First-principles data

Q: What does rev-vdW-DF2 give for conversion of the ring species cyclo[CH2CH2CH2CH2CH2]* to cyclo[CH2CH2CH2CH2CH]* with release of H* onto Rh(100)?
A: The d(C–H) at the transition state for the bond being cleaved is 1.56 Å, the magnitude of the imaginary frequency at the transition state in the rigid-slab approximation is 680 cm-1, the q_Bader(ads) at the TS is 0.00 e and the zero-point energy correction to the forward activation energy is -0.13 eV.

Q: What does rev-vdW-DF2 give for HCN* → CN* + H* on Ir(100)?
A: The d(C–H) at the transition state for the bond being cleaved is 1.44 Å, the magnitude of the imaginary frequency at the transition state in the rigid-slab approximation is 773 cm-1, the q_Bader(ads) at the TS is -0.66 e and the zero-point energy correction to the forward activation energy is -0.13 eV.